DFT results

| Compound | Space group | Functional | Result |
|---|---|---|---|
| TlRa2Cu2CmO7 | No. 25 | r2SCAN | dNN(Cu–O) 1.96 angstrom; dNN(Tl–O) 2.11 angstrom; closest curium–oxygen separation 2.46 angstrom; dNN(Ra–O) 2.72 angstrom |
| Ga1 Ir1 Mg1 Pt1 | No. 216 | r2SCAN | dNN(Ir–Ga) 2.66 angstrom; dNN(Mg–Pt) 2.66 angstrom |
| Ir4 Sc7 Y3 | No. 12 | r2SCAN | dNN(Sc–Ir) 2.65 angstrom; dNN(Y–Ir) 2.93 angstrom |
| Ba12 Ga3 O4 | No. 204 | r2SCAN+rVV10 | dNN(Ba–O) 2.74 angstrom; dNN(Ba–Ga) 3.41 angstrom |
| K2 Li1 Nb1 O4 | No. 14 | r2SCAN | dNN(Nb–O) 1.84 angstrom; dNN(Li–O) 1.92 angstrom; dNN(K–O) 2.55 angstrom |
| Al4 Ga2 Sr3 | No. 12 | r2SCAN | dNN(Ga–Al) 2.63 angstrom; dNN(Sr–Al) 3.22 angstrom |
| LaEuCuO4 | I4mm | r2SCAN | dNN(Cu–O) 1.97 angstrom; dNN(Eu–O) 2.31 angstrom; dNN(La–O) 2.35 angstrom |
| Cl8 H2 Rb1 Ru1 | No. 2 | r2SCAN+rVV10 | dNN(H–Cl) 1.31 angstrom; dNN(Ru–Cl) 2.28 angstrom; dNN(Rb–Cl) 3.47 angstrom |